Within r2SCAN meta-GGA, Hf5Mo2 (I4/mmm, No. 139) is found to have a formation energy from the elements of 0.02 eV per atom.